carbon–bismuth neutral-atom pair in isolation, lowest-energy state found, separate α and β spatial orbitals / scalar-relativistic r2SCAN / ⟨S²⟩ value at R = 0.5 Å: 0.75 / ⟨S²⟩ value at R = 0.6 Å: 0.75 / ⟨S²⟩ value at R = 0.7 Å: 0.75 / ⟨S²⟩ value at R = 0.8 Å: 0.75 / ⟨S²⟩ value at R = 0.9 Å: 0.75 / ⟨S²⟩ value at R = 1 Å: 0.75
Ir_3 adsorbed on Si(100)-(2×1) with every dimer terminated as NH2–Si–Si–H and all NH2 ends on the same side of the row, best structure found, including reacted configurations / rev-vdW-DF2 (remark: the same calculation in r2SCAN+rVV10 missed its lab check; an atom lies within the surface; may include a change of the surface itself; it reacts with the surface, and a lower structure may well be missing) / energy gain per atom on clustering of isolated adatoms (positive if clustering is favorable): 0.53 eV
thermal ALD of NiSi2 on Si-terminated NiSi2(111) from Ni(iPr-dad)2, then Si2Cl6, then H2, doses: 10 Pa for 2 s then 100 Pa for 10 s then 100 Pa for 10 s, with 5 s purges, iPr-dad: 1,4-diisopropyl-1,4-diazabutadiene / a mean-field microkinetic model on optB88-vdW//rev-vdW-DF2 (worse than guessing on published processes) (remark: this model missed its lab check; growth from the precursor alone may be false; the model has no sink for the precursor's carbon, so any that stays limits growth; no growth of NiSi2, with solid Si3N4 favoured; that may be false, as this functional puts deposition too far uphill) / net GPC (Ni, 100 °C): 0.00 atoms/nm² / net GPC (Si, 100 °C): 0.00 atoms/nm²
clean Mo(110), Ti atom (bonded to 4 Cl, and to 2 Mo of the surface) of intact adsorbed TiCl4, coverage = 0.89/nm2 / RPBE ΔSCF on r2SCAN+rVV10 geometries (remark: its lab check passed, but had no case like this; partly dissociated, with a bond stretched by over 18%; its calibration, in a metal, may not carry over; at best metastable, as a reacted form is lower; less sure for a transition metal in a compound) / BE(Ti 2p3/2) relative to the Fermi edge with single-line experimental calibration: 454.16 eV
antipolar orthorhombic (Pbca) Hf0.5Zr0.5O2 with Si on 3.12% of the cation sites, stress-free, one quasi-random Zr16Hf15SiO64 cell / r2SCAN+rVV10 / average QTAIM atomic charge of Si: 3.27 e / average QTAIM atomic charge of Hf: 2.73 e / average QTAIM atomic charge of Zr: 2.69 e / average QTAIM atomic charge of O: -1.36 e
the gas-phase insertion SiH2Cl2 + SiCl2 → SiH2ClSiCl3 / transition-state theory with Eckart tunneling on ωB97M-V//ωB97X-D3(BJ) (remark: this method missed its lab check on rates; may be far slower at low pressure) / log₁₀ reaction probability per collision (100 °C, high-pressure limit): -12.4 / log₁₀ reaction probability per collision (200 °C, high-pressure limit): -10.9 / log₁₀ reaction probability per collision (300 °C, high-pressure limit): -9.9 / log₁₀ reaction probability per collision (400 °C, high-pressure limit): -9.2
InGaZnO4 (amorphous, low density, 5.24 g/cm³), O atom (bonded to 2 In, 1 Ga and 1 Zn at 1.82 to 2.53 Å), defect-free, melt-quenched sample 8 / LAK on r2SCAN geometries (remark: such values missed their lab check; a learned potential made the glass) / C_Q (e²qQ/h) of ¹⁷O: -1.96 MHz
VO2(C3H2O4)(H2O)⁻ (aq), distorted trigonal bipyramidal, singlet, ligand bound by 2 carboxyl O; ligand, in any protonation state: malonate / B3LYP-D4/C-PCM with no outer waters / O–H bond length for the most positively charged H: 0.972 Å / ZPVE: 226.4 kJ mol⁻¹ / CN of V: 5
amorphous In-Ga oxide (In:Ga = 3:1), Ga atom (bonded to 4 O at 1.82 to 1.98 Å), defect-free, quenched sample 1 / r2SCAN (remark: such values missed their lab check; a learned potential made the glass) / C_Q(⁷¹Ga): 21.1 MHz / asymmetry parameter η of the electric field gradient tensor: 0.89
monoclinic HfO2 in P21/c, Ru on Hf's site, charge -3, spin 1/2, about C1 symmetry, nucleus: Ru with 4 O at 2.02 to 2.13 Å and 1 Hf at 2.67 Å, part of the defect and with the most spin / HSE06 (remark: this charge is never the stable one) / N↑ − N↓ in the atom's Voronoi cell: 0.938 electrons / PAW-sphere s spin population of the atom: 0.022 electrons / PAW-sphere p spin population of the atom: 0.001 electrons / d contribution to the site's PAW-sphere spin magnetisation: 0.778 electrons
the Al vacancy on Al/Cu-terminated D513 Cu2Al3(11-20), ideal cut / PBEsol + transition-state theory with r2SCAN vibrations (remark: the same calculation in r2SCAN missed its lab check on pure metals' adatoms; this ideal face wouldn't be stable in equilibrium) / log₁₀(D⊥ / cm² s⁻¹) of the defect at 300 °C, perpendicular to [001]: -8.2 / base-10 logarithm of the surface mass-transport coefficient δD in cm³ s⁻¹ across [001] at 100 °C, stoichiometric material: -33.0 / base-10 logarithm of the surface mass-transport coefficient δD in cm³ s⁻¹ across [001] at 300 °C, stoichiometric material: -24.7 / base-10 logarithm of the surface mass-transport coefficient δD in cm³ s⁻¹ across [001] at 400 °C, stoichiometric material: -22.4
monoclinic zirconia in P2_1/c, zinc interstitial (Zn_i) / r2SCAN / Q_Bader(Zn), q = +2: 1.24 e / Q_Bader(Zn), q = 0: 0.48 e
bare (10-10) face of AlN, Al atom (in C2H6Al; bonded to 2 C, and to 2 N of the surface) of reacted AlMe3 (split into C2H6Al (on Al and N) and CH3 (on Al)), coverage = 1.08/nm2 / r2SCAN ΔSCF on r2SCAN+rVV10 geometries (remark: its lab check passed, but had no case like this; its calibration, in a metal, may not carry over; other products may be lower) / BE(Al 2p3/2) relative to E_vac of the surface prior to adsorption (single-line experimental calibration): 78.57 eV
the reaction CH2OH* → CHOH* + H* on Co(0001) / harmonic transition-state theory on optB88-vdW//rev-vdW-DF2 (remark: the same calculation in rev-vdW-DF2 missed its lab check on barriers) / base-10 logarithm of the forward reaction rate constant in s⁻¹ at 200 °C: 9.3 / base-10 logarithm of the forward reaction rate constant in s⁻¹ at 300 °C: 10.0 / base-10 logarithm of the forward reaction rate constant in s⁻¹ at 400 °C: 10.5 / log10 of the reverse reaction rate per site in s⁻¹ at unit coverages and 300 °C: 7.2
a-SiO2 with OH:Si = 1:6 (Si36O75H6 cell), reaction Si-OH + HCl → Si-Cl + H2O of one molecule with one Si-OH bond, averaged over 3 representative bonds / r2SCAN+rVV10 (remark: this method missed its lab check on reaction energies; the glass is a bond-switching model) / ΔEr (free gas + empty glass → reacted glass + free gaseous byproduct, < 0 if favorable): 0.33 eV
Zn/Zr co-substituted wurtzite GaN with cation-site fractions of 8.33% Zn and 8.33% Zr, (0001) film, 0% biaxial strain, one Ga40Zn4Zr4N48 SQS, single-domain / LDA (remark: not checked against measurements) / e33: 1.27 C m⁻² / e31: -0.55 C m⁻² / e15: -0.32 C m⁻² / piezoelectric modulus e31,f of a laterally clamped film: -0.97 C m⁻²
an O vacancy near the interface of monoclinic HfO2(001) on amorphous SiO2, 0.2 Å into the monoclinic HfO2 from interface 1, total charge +1, reaction: H in the O vacancy → the vacancy + H on a nearby anion / HISS + transition-state theory with a kT/h prefactor (remark: one path at one site in one model; a route with other bond changes is lower; an end point may not be fully relaxed; not checked against measurements) / common logarithm of the zero-point-corrected back-reaction rate in s⁻¹ at 125 °C: 5.6 / common logarithm of the zero-point-corrected back-reaction rate in s⁻¹ at 400 °C: 8.8
cubic BAs in F-43m, S on As's site, charge +1, no free-carrier scattering, 1e20 defects/cm³ / PBEsol (partly with r2SCAN force constants) + T-matrix and Boltzmann transport (remark: the same calculation in r2SCAN missed its lab check on dopants that give free carriers) / lattice thermal conductivity suppression (1 − κL/κL,0) at 300 K: 80 % / added lattice thermal resistivity Δ(1/κL) at 300 K: 3.2 m K/kW
(110) facet of Mo5Si3, Si-terminated, with adsorbed Si atoms, in-plane cell area 1.01 nm² / r2SCAN+rVV10//rev-vdW-DF2 (remark: not checked against measurements) / E_f per adsorbate at 17.9 nm⁻² (average, referenced to SiH4(g) and H2(g)): 0.01 eV
Hf0.5Zr0.5O2:Sn (12.5 cat%) in the monoclinic P21/c phase, zero stress, one Hf14Zr14Sn4O64 special quasirandom structure (SQS) / HSE06 (remark: not checked against measurements) / mean electronic dielectric constant: 4.36
amorphous form of Ga2O3, O atom (bonded to 3 Ga; 3.96 Å from the defect) at interstitial H (charge +1; as a hydroxyl; nearest metals Ga at 2.4 Å, Ga at 2.5 Å, Ga at 3.0 Å, Ga at 3.3 Å and Ga at 3.4 Å) / r2SCAN (remark: not checked against measurements; a learned potential made the glass; without the cell's charged background, about 0.2 eV higher per unit of positive charge; with the core hole its sign may differ) / initial-state O 1s core-level shift (CLS) from the mean O binding energy in the defect-free film: -0.28 eV / initial-state contribution to the O 1s binding energy shift, referenced to the same atom with no defect present: 0.12 eV
gaseous MoCl3(NEtMe)⁻, quartet, anion of: trichloro(ethylmethylamido)molybdenum / ωB97X-D3(BJ) / zero-point energy EZP: 3.104 eV
F⁻-induced Si–Si bond scission in the silicon model cluster SiH2(OH)–Si(OH)3 in water, 3 additional explicit water molecules, 1 M etchant, associative mechanism / ωB97M-V/SMD//B3LYP-D4 (remark: this method missed its lab check; the vibrations don't confirm a saddle) / electronic energy of the Si–F bond-forming first transition state with respect to the separated reactants: -43.3 kJ mol⁻¹
polar orthorhombic (Pca21) Hf0.5Zr0.5O2 with Ba on 3.12% of the cation sites and compensating vacancies on 1.56% of the O sites, (001) film at -2% biaxial strain, one quasi-random Zr16Hf15BaO63 cell / r2SCAN+rVV10 / theoretical density: 8.325 g/cm³ / effective frequency of the polar phonons: 320 cm^-1